1. La2FeZnC [P4/mmm, No. 123]: MACE-MPA-0 (machine-learned potential) formation enthalpy -0.2 eV per atom